DFT results

When Y₃ScIr₄(110) surface in P4/mmm (4.6 Å thick layer) is calculated with r²SCAN, the nearest-neighbor distance averaged over all atoms is 2.744 Å, the distance between the top and bottom atomic planes of the slab is 2.617 Å and the closest atom–atom distance is 2.614 Å. When ZrCd₃(111) surface in Pm-3m (15.0 Å thick layer) is calculated with r²SCAN, the nearest-neighbor distance averaged over all atoms is 2.993 Å, the distance between the top and bottom atomic planes of the slab is 12.85 Å and the closest atom–atom distance is 2.979 Å. We ran r²SCAN on the (101) surface of Ti5AlPb2 in I4/mcm (4.6 Å film) and found that its nearest-neighbor distance averaged over all atoms is 2.728 Å, its distance between the top and bottom atomic planes of the slab is 3.565 Å and its closest atom–atom distance is 2.596 Å. When a (10-10)-oriented film of Hf₂Ni₄ZnGa (thickness ≈ 10 Å, Pd substituted for the outermost Ni) is calculated with PBEsol, the nearest-neighbor distance averaged over all atoms is 2.463 Å, the geometric thickness (center to center of the outermost atoms) is 9.670 Å and the separation between a replacement atom and the closest atom in the rest of the thin film is 2.465 Å. We ran r²SCAN on NbPtGe(001) surface in Pnma (11.2 Å thick layer) and found that its nearest-neighbor distance averaged over all atoms is 2.548 Å, its distance between the top and bottom atomic planes of the slab is 10.05 Å and its closest atom–atom distance is 2.447 Å. We ran r²SCAN on AuAl(0001) surface in P6₃/mcm (4.8 Å thick layer) and found that its nearest-neighbor distance averaged over all atoms is 2.499 Å, its distance between the top and bottom atomic planes of the slab is 2.735 Å and its closest atom–atom distance is 2.499 Å. When an isolated sheet of ordered Hf₀.₅Zr₀.₅S₂ in C2/c (2 ML) is calculated with HSE06+D3, the nearest-neighbor distance averaged over all atoms is 2.537 Å, the geometric thickness (center to center of the outermost atoms) is 8.890 Å and the mean layer spacing is 6.012 Å. When the (100) surface of Ta3Al2 in P4/mbm (6.9 Å film) is calculated with r²SCAN, the nearest-neighbor distance averaged over all atoms is 2.613 Å, the distance between the top and bottom atomic planes of the slab is 5.662 Å and the closest atom–atom distance is 2.547 Å.